{"compound": "hexagonal BN", "system": "vacant N site next to C on the B site, at the measured lattice, charge +1, spin 1/2, about C2v symmetry, nucleus: B with 3 N at 1.44 to 1.50 Å, 2.45 Å from the atom with the most spin, mean of 2 alike", "method": "r2SCAN on HSE06 geometries", "¹¹B nuclear quadrupole coupling eQV_zz/h [MHz]": 3.64, "Voronoi atomic spin population ρ [electrons]": 0.008}